First-principles data

Task: estimate the ωB97X-D3(BJ) result for gaseous Sn(SiCl3)Cl3⁻ (doublet, anion of: trichloro(trichlorosilyl)tin).
Answer: lowest spin population from Hirshfeld analysis for a terminal chlorine attached to the tin centre 0.03 and max. Hirshfeld spin on one terminal Cl atom at the central Sn 0.18